DFT results

When a SrTiO₃/BaTiO₃ superlattice (perovskite structure, (001) orientation) (2 and 2 cation planes in turn, stress-free, space group Cm) is calculated with r2SCAN+rVV10 (remark: not checked against measurements), the maximum deviation of oxygen from its ideal crystallographic position is 0.11 Å.
When the reaction SiHCl3(g) → SiHCl2* + Cl* (dissociative adsorption) at two bonded surface atoms (bare Ge and bare Ge) on otherwise H-passivated Si(110) surface (1.25 nm² cell) is calculated with RPBE//r2SCAN+rVV10 (remark: r2SCAN+rVV10 missed its lab check on barriers), the Ea from the adsorbed state is 0.65 eV, the TS energy vs. separated reactants is 0.88 eV, the reverse reaction barrier is 1.33 eV and the ΔE‡_overall, largest rise from any state to a subsequent one is 0.88 eV.
When the aqueous conversion of [Zn(C2H3N4)(H2O)5]⁺ (octahedral, singlet, ligand bound by 1 ring N) to [Zn(C2H4N4)(OH)(H2O)3]⁺ (trigonal bipyramidal, singlet, ligand bound by 1 ring N, protonated at ring N) (balanced by liquid water; ligand, in any protonation state: 3-amino-1,2,4-triazole) is calculated with PBE0-D3(BJ)/SMD//B3LYP-D4 with no outer waters (remark: not checked against measurements), the standard Gibbs energy change (ΔG°, 25 °C) is -12.3 kJ/mol.
We ran RPBE//rev-vdW-DF2 on CH₂OH* dissociation to CH₂* + OH* on TaSi₂(10-12)-Si and found that its forward barrier Ea,fwd, referenced to the adsorbed reactant is 0.78 eV.
When an ordered monolayer of the alcohol C4H10O (R-OH → RO* + H*, R = butyl, H* on a surface anion) on bare m-HfO₂(001) surface is calculated with rev-vdW-DF2 (remark: not checked against measurements; a small difference, which magnifies errors), the energy change per molecule added on taking the packing density from 2.53 to 3.79 per nm² (negative if energy is released) is -2.2 eV.
We ran PBE0-D3(BJ)//ωB97X-D3(BJ) on the gas-phase dissociative electron attachment e⁻ + Co(iPr-amd) → Co⁻ + iPr-amd (iPr-amd: N,N'-diisopropylacetamidinato) (remark: not checked against measurements) and found that its thermochemical threshold at 0 K is 2.12 eV.
We ran HSE06 on r2SCAN geometries on an O atom (bonded to 2 In and 1 Ga; to 3 In and 1 Ga without the defect; 2.07 Å from the defect) at an O vacancy (charge +2; the missing O was bonded to 4 In; nearest metals In at 2.1 Å, In at 2.2 Å, In at 2.5 Å, In at 2.7 Å and Ga at 3.7 Å) in indium gallium oxide (amorphous, 1 In per 1 Ga) (remark: such values missed their lab check; a learned potential made the glass) and found that its ¹⁷O quadrupolar coupling constant C_Q is 5.13 MHz.
When a surface Si atom (bonded to 4 Si, and to Ru of the adsorbate; 0.8 Å below the adsorbate-free surface's top heavy atom) beside reacted RuO4 (split into Ru (on Si), 2 × OH (with H from the slab, on Si) and 2 × O (on Si)) on Si(111), with one H on each top Si atom (coverage 0.87 per nm²) is calculated with r2SCAN on r2SCAN+rVV10 geometries (remark: other products may be lower), the ground-state Bader charge of Si is 0.85 e and the Bader charge on core-ionised Si, counting the hole's positive charge is -1.59 e.
When one H2O molecule in amorphous SiO2 with one OH group to six Si (modelled as Si36O75H6) is calculated with PBE0-D3(BJ) on r2SCAN+rVV10 geometries (remark: not checked against measurements; the glass is a bond-switching model; in some cells a lower path may be missing), the energy barrier for permeation from the gas phase to the highest saddle point on the most favourable path through the glass, median across 5 simulation cells is 0.21 eV and the median diffusion activation energy ED (5 cells, maximum along the most favourable pathway through the glass, measured from the most stable site) is 0.89 eV.
We ran r2SCAN+rVV10 on the reaction CF3C2H4SH → C3H4F3S* + H* (by S-H scission, opening one of the surface's Si-O bonds) on methylated a-SiO₂ (SiOCH model) with 2.8 Si-CH₃ and 1.4 OH per nm² (1.45 nm² cell) (remark: one patch of a glass that a learned potential made; the slab may have a lower form) and found that its Bader atomic charge of the O atom taking part in the reaction, at the transition state is -1.56 e, its Bader atomic charge of the Si atom taking part in the reaction, at the transition state is 3.25 e, its Bader atomic charge of the S atom taking part in the reaction, at the transition state is -0.49 e and its Bader atomic charge of the H atom taking part in the reaction, at the transition state is 0.43 e.
When heavily doped Ge (Fd-3m) with P substituting for 1.85% of the host atoms (8.1×10²⁰ cm⁻³) (periodic array of neutral dopants, at the undoped r2SCAN lattice, no spin-orbit coupling, conduction band edge taken at L) is calculated with LAK on r2SCAN geometries (remark: the same calculation in HSE06 missed its lab check; the sampled k-points may miss some valleys), the increase in the absorption threshold energy on adding the same number of electrons to the undoped host in jellium is 0.386 eV, the electron optical mass in the jellium-doped pure host at equal carrier density is 0.188 m0 and the unscreened Drude plasma energy with the dopants replaced by jellium at the same free-electron density is 2.44 eV.
When a Ge atom (in ClGe; bonded to Cl, and to 2 Ru of the surface) of reacted GeCl4 (split into ClGe (on Ru) and 3 × Cl (on Al and Ru)) on bare RuAl(110) (coverage 1.00 per nm²) is calculated with RPBE ΔSCF on r2SCAN+rVV10 geometries (remark: not checked against measurements; a 3p hole stands in for the 3d one; other products may be lower), the Ge 3d5/2 chemical shift from germanium bonded to 4 Cl in the free GeCl₄ molecule, vacuum-referenced by adding the adsorbate-free surface's work function is -5.27 eV.
When a vacancy–hydrogen defect pair (Vac_Si–Hᵢ) in 4H-SiC (4H polytype, charge -3, on the Si site with 4 C at 1.88 to 1.89 Å, atom: C with 1 H at 1.10 Å and 3 Si at 1.85 to 1.87 Å, 1.1 Å from the defect) is calculated with r2SCAN meta-GGA, the ground-state Bader charge of C is -2.23 e and the shift in the QTAIM atomic charge of C from its value in the defect-free crystal is 0.50 e.
We ran r2SCAN+rVV10 on the reaction EtI → C2H5* + I* (EtI = iodoethane) on clean W(110) (1.13 nm² cell) and found that its dTS(C–I) of the bond cleaved in the reaction is 2.63 Å, its lower limit on the imaginary-mode wavenumber at the TS is 185 cm^-1 and its zero-point correction to the activation energy measured from the separated reactants is -0.08 eV.
When [Si(H₃SiO₄)(OH)₃] in water (tetrahedral, singlet, ligand bound by 1 O, protonated at O ×3; ligand, in any protonation state: silicate) is calculated with ωB97M-V/SMD//B3LYP-D4 with 12 explicit outer waters (remark: a structure keeps a stray imaginary mode), the net IAO charge on the outer-sphere waters is 0.29 e.
When the reaction OH* + Hacac → acac* + H2O (Hacac = acetylacetone (enol)) on a-WO₃ surface (4.1 OH nm⁻²) representing the native oxide of tungsten (1.46 nm² cell, gas at 10 Pa) is calculated with transition-state theory on ωB97M-V//r2SCAN+rVV10 (remark: r2SCAN+rVV10 missed its lab check on sticking probabilities; one patch of a glass that a learned potential made; other bonds change too; with estimated vibrations), the log10(r_net / s⁻¹) per site at 150 °C, competing reactions neglected is -6.8, the log10(r_net / s⁻¹) per site at 250 °C, competing reactions neglected is -5.8, the log10(r_net / s⁻¹) per site at 350 °C, competing reactions neglected is -5.1 and the log10(r_net / s⁻¹) per site at 450 °C, competing reactions neglected is -4.6.
We ran LAK on r2SCAN geometries on an O atom (bonded to 4 In; to 3 In without the defect; 3.79 Å from the defect) at an O vacancy holding one H (charge -1; as H on metal; the missing O was bonded to 3 In and 1 Zn; nearest metals In at 1.7 Å, Zn at 2.1 Å, In at 2.5 Å, In at 2.6 Å and In at 3.4 Å) in a-InGaZnO (In:Ga:Zn = 5:1:3) (remark: such values missed their lab check; a learned potential made the glass; it may ionize in a larger cell; metals trap two of the electrons, and in HSE06 such forms are almost never as stable as charge +1) and found that its ¹⁷O quadrupolar coupling constant C_Q is 2.13 MHz.
When an O atom (bonded to 3 Ga; 3.75 Å from the defect) at interstitial H (charge +1; as a hydroxyl; nearest metals Zn at 2.2 Å, Zn at 2.4 Å, Zn at 2.5 Å, Ga at 2.7 Å and Zn at 2.9 Å) in amorphous Ga-Zn oxide (Ga:Zn = 2:1) is calculated with r2SCAN meta-GGA (remark: such values missed their lab check; a learned potential made the glass), the ¹⁷O quadrupolar coupling constant C_Q is 5.63 MHz and the quadrupole asymmetry parameter η is 0.37.
We ran HSE06 on r2SCAN geometries on a Zn atom (bonded to 4 O at 1.92 to 2.09 Å) in a-InGaZnO (In:Ga:Zn = 3:1:2) (defect-free, quenched sample 5) (remark: such values missed their lab check; a learned potential made the glass) and found that its C_Q (e²qQ/h) of ⁶⁷Zn is -23.1 MHz.
We ran PBEsol + harmonic transition-state theory on rescaled r2SCAN geometries and vibrations on boron diffusing interstitially in Mo (Im-3m) (under 1 bar each of B2H6 and H2, as if the solution stayed dilute and no compound formed) (remark: the same calculation in r2SCAN missed its lab check on diffusivities; beyond the dilute limit, so only a formal value) and found that its log10 permeability in atoms/(m·s) at 800 °C is 14.8.
When the polar Pca2₁ phase of Hf₀.₅Zr₀.₅O₂ with 6.25 cat.% La and 6.25 cat.% Ta (stress-free, one quasi-random Hf14Zr14La2Ta2O64 cell) is calculated with r2SCAN+rVV10, the crystal density is 8.273 g/cc and the effective frequency of the polar lattice vibrations is 293 cm^-1.
We ran optB88-vdW//rev-vdW-DF2 on TiI₄(ads) on Ti₅Si₃(0001) with Si/Ti termination (remark: the same calculation in rev-vdW-DF2 missed its lab check; its magnetic state may differ from rev-vdW-DF2's; the program warned about an electronic state; some starts fell apart, so it may be short-lived) and found that its ΔE_ads (negative for stable adsorption) is -3.55 eV and its formation energy relative to Ti(s), HI(g) and H₂(g) is -8.29 eV.
When the isolated neutral B–Pt diatomic system (lowest electronic state found, relative to the separate atoms) is calculated with scalar-relativistic ωB97M-V (remark: not checked against measurements), the interatomic potential at 0.5 Å is 613.4 eV, the interatomic potential at 0.6 Å is 345.5 eV and the interatomic potential at 0.7 Å is 201.2 eV.
We ran r2SCAN on HSE06 geometries on a vacancy of N next to interstitial H in wurtzite AlN (P63mc) (charge +1, spin 1/2, about C1 symmetry, nucleus: N with 4 Al at 1.85 to 1.90 Å, 1.85 Å from the atom with the most spin, mean of 2 alike) (remark: this charge is never the stable one; in a test radical the isotropic part was over 25% off the all-electron value) and found that its ¹⁴N isotropic hyperfine coupling constant is 15.6 MHz and its nitrogen-14 anisotropic hyperfine parameter (A∥ − a)/2 is 2.01 MHz.